DFT results

Compound & Symmetry & Method & Result \\
\hline
α-Sn & - & PBE & DOS near E$_{F}$ (about ±0.2 eV) 0.079 states/eV per atom \\
Ir2CoO6 & C2/c & PBE+U & E$_{f}$ -1.03 eV/atom \\